DFT results

Task: estimate the r²SCAN+rVV10 result for SnClF (Pnma).
Answer: average QTAIM charge of Sn 1.49 e, average QTAIM charge of Cl -0.68 e and average QTAIM charge of F -0.81 e

Task: estimate the r²SCAN+rVV10 result for Cu₂Yb₃O₄Br₂ (I4/mmm).
Answer: average QTAIM charge of Yb 1.75 e, average QTAIM charge of Cu 0.80 e, average QTAIM charge of O -1.32 e and average QTAIM charge of Br -0.77 e